## trigonal Zn₃S₂Se in P3m1, #156, As-on-Se substitution (AsSe), 1 of 4 replaced
r²SCAN results
a: 3.853 angstrom
lattice parameter c: 9.582 angstrom
average distance from the impurity site to the 4 nearest atoms: 2.394 angstrom
relative variation of the volume per atom: -0.209 %

## VSnO2 in R-3m
r²SCAN results
a: 3.068 angstrom
lattice parameter c: 19.88 angstrom
ρ: 6.198 g/cc
average nearest-neighbour interatomic distance: 2.106 angstrom
separation of the closest pair of atoms: 2.043 angstrom

## cubic NiNb₃ in Pm-3n, #223, Pt-on-Ni substitution (PtNi), 1 of 8 replaced
r²SCAN results
a: 5.084 angstrom
average distance from the impurity site to the 12 nearest atoms: 2.878 angstrom
relative variation of the volume per atom: 0.834 %

## rhombohedral MoBaO₃ in R-3m, #166
r²SCAN results
a: 5.847 angstrom
lattice parameter c: 21.57 angstrom

## monoclinic NiPd₃Ge₄ in Pm, #6, Sn-on-Ge substitution (SnGe) (next to 2 Ge, 2 Ni and 4 Pd), 1 of 16 replaced
r²SCAN results
a: 5.740 angstrom
unit-cell parameter b: 3.526 angstrom
lattice parameter c: 6.190 angstrom
average distance from the impurity site to the 8 nearest atoms: 2.720 angstrom
relative variation of the volume per atom: 1.379 %

## rhombohedral SnAuSb in R3, #146, Zn-on-Au substitution (ZnAu) (site 1 of 3), 1 of 12 replaced
r²SCAN results
a: 6.865 angstrom
lattice parameter c: 16.79 angstrom
average distance from the impurity site to the 7 nearest atoms: 2.872 angstrom
relative variation of the volume per atom: -0.360 %

## tetragonal Ga₂Mg₆Sr in P4/mmm, #123, Cd-on-Mg substitution (CdMg) (site 1 of 3), 1 of 24 replaced
r²SCAN results
a: 4.544 angstrom
lattice parameter c: 10.17 angstrom
average distance from the impurity site to the 12 nearest atoms: 3.160 angstrom
relative variation of the volume per atom: -0.602 %

## hexagonal Mo₂STe₃ in P-6m2, #187, W-on-Mo substitution (WMo) (site 1 of 3), 1 of 12 replaced
r2SCAN+rVV10 results
a: 3.441 angstrom
average distance from the impurity site to the 6 nearest atoms: 2.458 angstrom
relative variation of the volume per atom: -0.003 %

## LaGa6 in P4/nbm, In substituting for Ga (5-fold site), 1 in 24
r²SCAN results
a: 6.108 angstrom
lattice parameter c: 7.716 angstrom
average distance from the impurity site to the 5 nearest atoms: 2.743 angstrom
relative variation of the volume per atom: 1.084 %

## tetragonal Al₂CoHf in P4/mmm, #123, Ti-on-Hf substitution (TiHf), 1 of 8 replaced
r²SCAN results
a: 2.926 angstrom
lattice parameter c: 6.910 angstrom
average distance from the impurity site to the 12 nearest atoms: 2.919 angstrom
relative variation of the volume per atom: -0.947 %

## tetragonal Sn₃Pd₄LaBa₂ in P-4m2, #115
r²SCAN results
a: 4.806 angstrom
lattice parameter c: 11.19 angstrom

## cubic Pt₂Pu in Fd-3m, #227, Al-on-Pt substitution (AlPt), 1 of 16 replaced
GGA-PBEsol results
a: 7.598 angstrom
average distance from the impurity site to the 6 nearest atoms: 2.565 angstrom
relative variation of the volume per atom: -0.094 %

## tetragonal TaP in I4₁md, #109, Nb-on-Ta substitution (NbTa), 10% Nb substitution
r²SCAN results
a: 3.326 angstrom
lattice parameter c: 11.40 angstrom
average distance from the impurity site to the 6 nearest atoms: 2.534 angstrom
relative variation of the volume per atom: 0.046 %

## 3C-SiC, Cl-on-C substitution (ClC), 1 of 27 replaced
r²SCAN results
a: 4.385 angstrom
average distance from the impurity site to the 4 nearest atoms: 2.344 angstrom
relative variation of the volume per atom: 1.975 %

## tetragonal ZnAgAuPt in P4mm, #99
r²SCAN results
a: 2.891 angstrom
lattice parameter c: 7.563 angstrom

## monoclinic SnAu₃Ag in C2/c, #15
GGA-PBEsol results
a: 5.047 angstrom
unit-cell parameter b: 14.77 angstrom
lattice parameter c: 5.085 angstrom
ρ: 15.03 g/cc
average nearest-neighbour interatomic distance: 2.901 angstrom
angle between the a and c axes of the conventional cell: 107.7 deg

## Sc3In2Al3N8 in P3m1, Lu substituting for Sc (site 2 of 3), 8.33% Lu
HSE results
a: 3.368 angstrom
lattice parameter c: 21.45 angstrom
average distance from the impurity site to the 4 nearest atoms: 2.139 angstrom
relative variation of the volume per atom: 0.592 %

## orthorhombic InAg₂Sr₅ in Fmmm, #69, La-on-Sr substitution (LaSr) (9-fold site), 1 of 20 replaced
r²SCAN results
a: 12.12 angstrom
unit-cell parameter b: 12.12 angstrom
lattice parameter c: 15.89 angstrom
average distance from the impurity site to the 9 nearest atoms: 3.627 angstrom
relative variation of the volume per atom: -0.684 %

## TiIrZnGa in F-43m
r²SCAN results
a: 6.123 angstrom

## cubic MoWTaTi in F-43m, #216, Re-on-Mo substitution (ReMo), 1 of 8 replaced
r²SCAN results
a: 6.380 angstrom
average distance from the impurity site to the 8 nearest atoms: 2.747 angstrom
relative variation of the volume per atom: -0.304 %

## monoclinic Bi₂SrO₄ in C2/m, #12, Ba-on-Sr substitution (BaSr), 1 of 4 replaced
r2SCAN+D3(BJ) results
a: 19.36 angstrom
unit-cell parameter b: 4.353 angstrom
lattice parameter c: 6.078 angstrom
average distance from the impurity site to the 7 nearest atoms: 2.723 angstrom
relative variation of the volume per atom: 1.782 %

## orthorhombic Al₂Ga₅N₇ in Imm2, #44, As-on-N substitution (AsN) (site 4 of 4), 14.3% As substitution
r²SCAN results
a: 3.205 angstrom
unit-cell parameter b: 23.43 angstrom
lattice parameter c: 4.581 angstrom
average distance from the impurity site to the 4 nearest atoms: 2.371 angstrom
relative variation of the volume per atom: 10.70 %

## double perovskite La₂MgGeO₆, H-on-O substitution (HO), 1 of 18 replaced
r²SCAN results
a: 5.540 angstrom
lattice parameter c: 13.46 angstrom
average distance from the impurity site to the 2 nearest atoms: 2.029 angstrom
relative variation of the volume per atom: 1.326 %

## rhombohedral Al₂Ti₄HfC₃ in R3m, #160
r²SCAN results
a: 3.109 angstrom
lattice parameter c: 49.01 angstrom

## trigonal Ga₃InTeS₃ in P3m1, #156
r2SCAN+D3(BJ) results
a: 3.781 angstrom
lattice parameter c: 16.09 angstrom

## SnGe in Cm, Si substituting for Ge (site 4 of 4), 1 in 16
r²SCAN results
a: 16.08 angstrom
unit-cell parameter b: 4.321 angstrom
lattice parameter c: 7.484 angstrom
average distance from the impurity site to the 4 nearest atoms: 2.587 angstrom
relative variation of the volume per atom: -0.415 %

## trigonal In₃AuSr₃Ge₂ in P31m, #157
GGA-PBEsol results
a: 7.533 angstrom
lattice parameter c: 4.628 angstrom

## rhombohedral ZrSnO₃ in R-3, #148
r2SCAN+rVV10 results
a: 5.425 angstrom
lattice parameter c: 20.28 angstrom

## rhombohedral Sb₂Se₂Te in R3m, #160, Si-on-Te substitution (SiTe), 1 of 7 replaced
r2SCAN+D3(BJ) results
a: 4.088 angstrom
lattice parameter c: 29.26 angstrom
average distance from the impurity site to the 3 nearest atoms: 2.658 angstrom
relative variation of the volume per atom: -2.200 %

## monoclinic Zn₉Ca₂Sr in C2/m, #12, Mg-on-Zn substitution (MgZn) (site 3 of 3), 1 of 27 replaced
r²SCAN results
a: 9.638 angstrom
unit-cell parameter b: 5.527 angstrom
lattice parameter c: 9.192 angstrom
average distance from the impurity site to the 7 nearest atoms: 2.793 angstrom
relative variation of the volume per atom: 1.409 %

## alpha-Pd₃Nb, Na-on-Pd substitution (NaPd) (site 1 of 2), 1 of 27 replaced
r²SCAN results
a: 3.921 angstrom
lattice parameter c: 7.992 angstrom
average distance from the impurity site to the 12 nearest atoms: 2.821 angstrom
relative variation of the volume per atom: 0.616 %

## tetragonal Pt₂CaGeSi in P4/nmm, #129
r²SCAN results
a: 4.279 angstrom
lattice parameter c: 9.869 angstrom
ρ: 9.757 g/cc
average nearest-neighbour interatomic distance: 2.585 angstrom
separation of the closest pair of atoms: 2.356 angstrom